First-principles data

| Crystal | Space group | Case | Theory | Remark | Surface energy [J/m^2] |
|---|---|---|---|---|---|
| (001)-oriented Pd₄Se surface | P4̄2₁c, No. 114 | 8.5 Å film | PET-OMat-S (machine-learned potential) | - | 1.06 |
| (112̄0)-oriented AgScS₂ surface | R3m, No. 160 | 7.4 Å film | DFT-PBEsol | - | 0.58 |
| (112̄0)-oriented ordered Hf₀.₅Zr₀.₅NiSn surface | R3m, No. 160 | 4.3 Å film | PET-OMat-S+D3(BJ) (machine-learned potential) | - | 2.08 |
| HfTiN2 | P4/mmm | (110) surface, 6.5 Å film | DFT (LDA) | - | 1.76 |
| lithium hexafluoroplatinate(IV) (Li₂PtF₆) | P4₂/mnm, No. 136 | (001) surface, 18.3 Å film | PET-MAD-S 1.6 (machine-learned potential) | - | 0.42 |
| zinc-blende BP | F-43m | (110) surface, 11.3 Å film | rSCAN | doubtful: it includes the strain energy of another functional's geometry | 2.10 |
| aluminum orthoniobate (AlNbO₄) | Cmmm, No. 65 | (010) surface, 12.9 Å film | DFT-PBE | doubtful: it includes the strain energy of another functional's geometry | 0.28 |
| rock-salt AgCl | Fm-3m | (110) surface, 9.6 Å film | DFT-PBE | doubtful: it includes the strain energy of another functional's geometry | 0.24 |
| Cu2ScN2I | I-4m2 | (100) surface, 6.1 Å film | DFT-PBE | - | 0.57 |
| (101)-oriented Ni₂SrAs₂ surface | I4/mmm, No. 139 | 7.6 Å film | RPBE | doubtful: it includes the strain energy of another functional's geometry | 0.67 |
| (010)-oriented GeZrO₄ surface | P2₁/m, No. 11 | 7.4 Å film | rigid-ion Morse (force field) | - | 1.40 |
| (100)-oriented FeB-type zirconium monosilicide surface | - | 3.5 Å film | DFT-PBE | - | 2.29 |